Calculated properties

Task: estimate the HSE06 result for the Se(Sb) defect in half-Heusler YPdSb (space group F-43m, No. 216).
Answer: (+1/0) level relative to the valence band maximum 0.41 eV and (+1/0) level's depth below the conduction band minimum 0.03 eV

Q: What does HSE06 give for Hf on La's site next to a vacancy of La in hexagonal La2O3 (space group P-3m1)?
A: The (+1/0) level relative to the valence band maximum is 0.71 eV, the (+1/0) level's depth below the conduction band minimum is 4.60 eV, the (0/-2) level relative to the valence band maximum is 1.68 eV, the (0/-2) level's depth below the conduction band minimum is 3.63 eV, the (-2/-3) level relative to the valence band maximum is 5.05 eV and the (-2/-3) level's depth below the conduction band minimum is 0.26 eV.

Task: estimate the r2SCAN result for a neutral Ga vacancy in Ga3AlO6 (space group P-1) (site 2i at 0.11 0.18 0.7, Ga-rich).
Answer: formation energy E_f 9.60 eV

Q: What does r2SCAN give for the (001) surface of HfAu3 (space group Pmmn) (ending in 2 Au over HfAu)?
A: The isotropic surface stress f (tensile positive) is 3.0 N/m.

Task: estimate the r2SCAN with HSE06 band edges result for the O(P) defect in CaAgP (space group P-62m, No. 189) (site 2d at 1/3 2/3 0.5).
Answer: (+1/0) level relative to the valence band maximum 0.15 eV and (+1/0) level's depth below the conduction band minimum 0.01 eV

Task: estimate the r2SCAN result for the (103) surface of LaPt2In7 (space group I4/mmm) (ending in In over In, In and Pt).
Answer: workfunction 4.16 eV

Task: estimate the r2SCAN result for a (0001)-oriented surface of Ca4Ag3Sn (space group R-3m, No. 166) (outermost layer a half-occupied layer of Ag, subsurface Ca, Ag, Ca and Sn).
Answer: workfunction 2.79 eV

Task: estimate the r2SCAN result for barite (BaSO4).
Answer: formation energy -2.45 eV atom⁻¹
Measurements on it find a formation enthalpy of -2.5448 eV/atom (298 K).

Q: What does r2SCAN with HSE06 band edges give for Ba on Ni's site in 2H-BaNiO3 (space group P63/mmc) (remark: further charges may be stable)?
A: The number of unpaired electrons (q = +2) is 0.00, the number of unpaired electrons (q = +1) is 1, the number of unpaired electrons (q = 0) is 2 and the number of unpaired electrons (q = -1) is 1.

Task: estimate the r2SCAN result for the (111) surface of Ag4SiO4 (space group P42/n) (ending in O over Ag, from the bulk band edges).
Answer: CBM depth below vacuum 4.84 eV

Task: estimate the r2SCAN with HSE06 band edges result for interstitial Rb in Rb2WO4 (space group C2/m) (remark: further charges may be stable).
Answer: zero-phonon line for hole capture in charge state 0 4.73 eV, relaxation energy for hole capture in charge state 0 1.47 eV, avg. phonon energy (h⁺ capture at q = 0) 61 meV, Huang–Rhys factor (lower bound) for hole capture in the 0 charge state 24.3, classical energy barrier for hole capture by multiphonon emission at charge 0 1.80 eV and E_em (radiative h⁺ capture, initial charge 0) 3.26 eV

Q: What does r2SCAN give for a (100)-oriented surface of NiIr (space group C2/m, No. 12) (outermost layer NiIr, subsurface NiIr)?
A: The perpendicular relaxation of the outermost nickel atoms away from the slab's central plane is 0.01 Å and the perpendicular relaxation of the outermost iridium atoms away from the slab's central plane is -0.04 Å.

Q: What does r2SCAN+rVV10 give for Sn5Se6 (space group C2/m)?
A: The density of states at the Fermi level with spin-orbit coupling is 0.33 per eV per atom.

Task: estimate the r2SCAN result for the (110) surface of MAB phase Mn2AlB2 (space group Cmmm) (ending in Mn over B).
Answer: specific surface energy 2.65 J/m^2

Task: estimate the r2SCAN+rVV10 result for a (20-1)-oriented surface of Tl2Sn2S3 (space group C2/c, No. 15) (outermost layer TlSnS, subsurface S).
Answer: specific surface energy 0.32 J/m^2

Task: estimate the r2SCAN+rVV10 with HSE06 band edges result for interstitial Cl in 2H-WSe2 (space group P63/mmc) (in the growth that favours it most).
Answer: defect formation energy E^f for a mid-gap Fermi level 3.19 eV